We ran MACE-MPA-0 (machine-learned potential) on ordered Sn$_{0.375}$Si$_{0.625}$ (#160) and found that its Hill-averaged shear modulus G$_{H}$ is 28.41 GPa, its Hill Young's modulus E$_{H}$ is 75.39 GPa, its elastic constant C$_{11}$ is 112.0 GPa, its elastic constant C$_{12}$ is 53.89 GPa, its elastic constant C$_{13}$ is 49.31 GPa and its elastic constant C$_{33}$ is 124.8 GPa.
When In5As2Sb3 (R3m) (+0.75% biaxial strain in the (11-20) plane) is calculated with hybrid DFT (HSE06), the calculated VBM–CBM gap is 0.00 eV. Experimentally, unstrained InAs0.4Sb0.6 (alloy, F-43m) has an optical gap of 0.1 eV (298 K, approximate composition of gap minimum; may be raised by Moss-Burstein shift, optical absorption).